PBEsol ΔSCF on r2SCAN+rVV10 geometries predicts that a C atom (bonded to O and Ru, and to 3 Mo of the surface) of intact adsorbed tricarbonyl(2,3-dimethylbutadiene)ruthenium on 0.5 ML O(3-fold hollow)/Mo(110)-(2×1) (at a coverage of 0.89/nm²) (remark: not checked against measurements; at best metastable, as a reacted form is lower) has a C 1s core-level shift (work function of the adsorbate-free surface added) with respect to C bound to O and Ru in gaseous Ru(dmbd)(CO)₃ of -2.97 eV. PBEsol + transition-state theory with r2SCAN vibrations predicts that a Rh vacancy (V_{Rh}) in rhodium silicide (Pnma) (remark: the same calculation in r2SCAN missed its lab check on diffusion in compounds; a lower path may exist) has a log10 of the defect diffusion coefficient along the c axis in cm²/s at 300 °C of -28.9. PBE0-D3(BJ)//ωB97X-D3(BJ) gives the gas-phase dissociative electron attachment e⁻ + WPhF5 → WPhF4⁻ + F (remark: not checked against measurements) a thermodynamic threshold energy at 0 K of 1.96 eV. r2SCAN-D4//ωB97X-D3(BJ) gives the gas-phase dissociative ionization e⁻ + Ni(acac) → Ni⁺ + acac + 2 e⁻ (acac: acetylacetonato) (remark: not checked against measurements) a thermodynamic threshold energy at 0 K of 12.40 eV. ωB97M-V//ωB97X-D3(BJ) predicts that the gas-phase dissociation SiH3(OEt)⁺ → SiH2(OEt)⁺ + H (remark: not checked against measurements) has a D(0 K) of 0.82 eV. r2SCAN+rVV10//rev-vdW-DF2 gives the reaction RuO(C6H6)* → RuO* + C6H6* on Ru(10-11) (remark: the same calculation in rev-vdW-DF2 missed its lab check; close to its periodic image, so may depend on the cell's size) an E_TS − E_IS, with the adsorbed reactant as initial state of 0.12 eV. PBE0-D3(BJ)//ωB97X-D3(BJ) predicts that F⁻ formation from gaseous ZrOF by electron-induced ion-pair dissociation, leaving ZrO⁺ (remark: not checked against measurements) has a thermodynamic threshold energy at 0 K of 9.76 eV. r2SCAN+rVV10 predicts that NEtMe2 adsorbed on hydroxylated α-Al2O3(0001), with 15.3 bridging OH per nm² (molecular adsorbate, areal density 0.73 nm⁻²) has a surface preparation energy (distortion to the adsorption geometry) of 0.05 eV, a ΔE_def of the adsorbate of 0.01 eV, an adsorbate-slab interaction energy, excluding deformation energies of -0.79 eV and an adsorption energy contribution from nonlocal vdW correlation of -0.34 eV. r2SCAN+rVV10//rev-vdW-DF2 predicts that the CHCHCHCHCHC* → CHCCHCHCHC* + H* step on ruthenium/silicon-terminated CsCl-type RuSi(110) (remark: not checked against measurements) has a reaction energy E_rxn, non-interacting separate adsorbates of 0.20 eV. LDA predicts that rutile-structured TiO₂ with Ti-site Ge substitution (1 in 16 f.u.) (zero applied stress) (remark: not checked against measurements) has a reaction energy for formation from 0.937 TiO₂ (rutile) + 0.063 GeO₂ (rutile) of 11.3 meV per formula unit. ωB97M-V/SMD//B3LYP-D4 with 12 explicit outer waters gives the [Sb(HPO₄)(OH)₂(H₂O)]⁻ anion in water (seesaw, singlet, ligand bound by 1 phosphoryl O, protonated at phosphoryl O; ligand, in any protonation state: phosphate) a summed IAO partial charge of the outer waters of -0.39 e. r2SCAN+rVV10 predicts that (cyclopentadienyl)tris(dimethylamido)hafnium adsorbed on a full inhibitor layer of acetylacetone (enol) (bound by Hacac + OH* → C5H7O2* + H2O; 3.3 per nm²) on a-HfO₂ slab with 6.7 surface OH per nm² (1.19 nm² surface unit cell) (remark: not checked against measurements; one patch of a glass that a learned potential made) has a molecular E_ads, negative for exothermic adsorption of -0.73 eV. r²SCAN predicts that a self-supporting film (orientation (100), thickness 0.72 nm) of nickel disilicide (Fm3̄m) (5 atomic layers, Si-terminated on both sides, T = 300 K, transport along [001]) (remark: not checked against measurements) has a G_ball/W (ΔE_F = -0.2 eV) of 9.91 G₀/nm, a G_ball/W (ΔE_F = -0.1 eV) of 9.79 G₀/nm, a G_ball/W (ΔE_F = +0.1 eV) of 9.56 G₀/nm and a G_ball/W (ΔE_F = +0.2 eV) of 9.55 G₀/nm. r2SCAN molecular dynamics gives the recoil ejection of HCl from the surface of α-quartz SiO2(0001) with 9.7 geminal silanols per nm², then modified (added HCl: 0.7 per nm²) (kick along the outward normal to the group HCl as a whole, which has no covalent bonds to the surface and whose Cl is outermost, 1.44 nm² cell at 0 K, one trajectory after a recoil of 0.4004 eV) a potential energy change ΔV at 37.3 fs along the trajectory of 0.10 eV, a potential energy change ΔV at 83.8 fs along the trajectory of 0.22 eV and a potential energy change ΔV at 157.3 fs along the trajectory of 0.28 eV. r2SCAN+rVV10 on r2SCAN geometries predicts that interstitial Rh in amorphous SiO₂ (E_F − E_VBM = E_g/2) (remark: not checked against measurements; a learned potential made the glass) has a ground-state charge state of 1 e. LDA on r2SCAN geometries gives the cubic stacking inclusion, four layers thick, on (0001) in indium nitride (P6₃mc) (upper and lower faces combined) a −eΔφ across the fault, going toward the cation face (φ = electrostatic potential) of -0.330 eV. GGA-PBEsol predicts that Co_Al at the (112)[11̄0] symmetric tilt grain boundary in θ-CuAl₂ (one solute per 0.83 nm² of boundary area) (remark: not checked against measurements; a lower, rearranged form isn't counted; the fracture surfaces are metastable) has a ΔW_sep per solute atom (Rice-Wang), solute at the most stable site of either fracture surface, negative for embrittlement of -0.03 eV. ωB97M-V//ωB97X-D3(BJ) predicts that the gas-phase ion-pair formation e⁻ + Ir(SiH3)(CO)2 → Ir(CO)2⁻ + SiH3⁺ + e⁻ (remark: not checked against measurements) has a thermodynamic threshold energy at 0 K of 9.05 eV. HSE predicts that an O–B defect pair (O_{N}–B_{Si}) in β-silicon nitride (lowest-energy structure taken separately for each charge) (remark: the pair may not be bound; not checked against measurements) has a relaxation volume in charge state -2 with the Fermi level at the valence band maximum of -4.9 Å^3, an Ω_rel for q = -2 with E_F at the conduction-band minimum of -9.3 Å^3, a ∂E^f/∂ε_biax, (001) plane, tensile ε > 0, q = -2, E_F = VBM of 301 meV/%, a strain derivative of the defect formation energy for uniaxial stress along [100] (tensile strain positive), charge state -2, E_F at the VBM, minimum over defect orientations of 68 meV/% and a strain coefficient of the formation energy (tension positive) for uniaxial loading along [100] with free lateral relaxation, most positive over orientations, charge -2, Fermi level at E_V of 115 meV/%. r²SCAN gives an O atom (bonded to 2 In, 1 Ga and 1 Zn; 3.85 Å from the defect) at interstitial H (charge +1; as a hydroxyl; nearest metals Zn at 2.5 Å, Zn at 2.5 Å, Zn at 2.5 Å, Ga at 3.2 Å and Ga at 3.2 Å) in a-InGaZnO (In:Ga:Zn = 1:2:1) (remark: such values missed their lab check; a learned potential made the glass; the sign means little, as η is near 1) a ¹⁷O quadrupole coupling C_Q (eQV_zz/h) of 1.81 MHz and an asymmetry parameter of the nuclear quadrupole interaction of 0.92. PBE0-D3(BJ)//ωB97X-D3(BJ) gives Cl⁻ formation from gaseous GeCl₃(NSi₂H₆) by electron-induced ion-pair dissociation, leaving GeCl₂(NSi₂H₆)⁺ (remark: not checked against measurements) a thermodynamic threshold energy at 0 K of 7.88 eV. RPBE gives a Ge substitutional (Ge_{Al}) in alpha-aluminum (remark: the same calculation in PBEsol missed its lab check) a relaxation volume of 2.6 Å^3, a rate of change of formation energy with (111) in-plane biaxial tensile strain of -13 meV/% and a strain coefficient of the formation energy for uniaxial stress along [100], tension positive of -4 meV/%. HSE gives a V_O + H + F complex near the a-Al₂O₃/a-InGaZn₄O₇ interface (depth in a-Al₂O₃ = 0.2 Å, relative to interface 1) (remark: one site in one model; a metastable level; this method missed its lab check) an ε(+1/0) − E_VBM, a-InGaZn₄O₇ of 0.93 eV. r²SCAN gives layered hexagonal phase of AlN with a lanthanum cation fraction of 8.33%, constrained to stay flat (wz (0001) in-plane lattice, ε_∥ = +2%, 1 SQS, Al₄₄La₄N₄₈) (remark: not checked against measurements) a lattice constant a of 3.248 Å and a lattice parameter c of 4.583 Å.